DFT results

Q: What does r2SCAN+rVV10 give for the CdInPSe(10-11) surface (R3m) (Se termination above In and, on the other side, Cd termination above P)?
A: The averaged surface energy E_surf is 0.90 J/m² and the average isotropic surface stress (positive = tensile) is 0.3 N/m.